Calculated properties

| compound | symmetry | system | method | remark | result |
|---|---|---|---|---|---|
| Hf | P6$_{3}$/mmc, No. 194 | substitutional Ti solute on the Hf site at the (0001) deformation fault (I2) | r2SCAN | - | distance from Ti to its nearest atom (on the site nearest the fault plane) 3.113 Å; distance from Ti to its nearest atom (far from the fault) 3.086 Å; relaxation volume (far from the fault) -4.7 Å³ |
| amorphous Si2N2O with 1.7 NH2, 3.4 OH and 3.4 NH per nm² | - | surface O atom (bonded to 2 Si; 2.8 Å below the surface's top heavy atom; one of 5 alike) | r2SCAN on r2SCAN+rVV10 geometries | one small patch, and a learned potential made the glass; the surface is metastable, as it has a lower form | Bader charge of O (ground state) -1.64 e; Bader charge of O (with the core hole, counting its charge) -0.93 e; range of the initial-state O 1s shifts over the like atoms (highest less lowest) 0.37 eV |
| the gas-phase dissociative electron attachment e⁻ + InMe2(OSiH3) → InMe(OSiH3) + CH3⁻ | - | - | CCSD(T)//ωB97X-D3(BJ) | not checked against measurements | thermochemical threshold energy at 0 K 2.60 eV |
| wurtzite AlN doped with 16.7% Sc on the cation sites | - | zero stress, one Al$_{40}$Sc$_{8}$N$_{48}$ special quasirandom structure (SQS) | HSE06 | - | static permittivity perpendicular to c (at fixed strain) 8.50; static permittivity along c (at fixed strain) 10.86 |